First-principles data

[optB86b-vdW] rhombohedral Ir3Ru [R-3m, rhombohedral], (11-20) surface, 8.1 Å film: work function = 4.98 eV
[r2SCAN] trigonal O6RuTeTl [P312, trigonal], (11-20) surface, 5.3 Å film (remark: doubtful): work function = 6.42 eV
[SOGGA] orthorhombic Al2Au2Zn [Pmmn, orthorhombic], (010) surface, 8.7 Å film: work function = 4.47 eV
[vdW-DF-C09] tetragonal AgCu [P4/mmm, tetragonal], (110) surface, 6.1 Å film: work function = 4.48 eV
[HSE06] orthorhombic CrN3Zr2 [Immm, orthorhombic], (010) surface, 4.5 Å film (remark: doubtful): work function = 2.45 eV
[LDA] monoclinic Mn2Ni4Zn3 [C2/m, monoclinic], (100) surface, 11.2 Å film: work function = 3.83 eV
[MVS] IrSn4, (100) surface slab, about 13 Å thick, with Ge for the outermost Sn: work function = 4.63 eV
[PBEsol] Ag, (311) surface slab, about 10 Å thick, with Pd for the outermost Ag: work function = 4.91 eV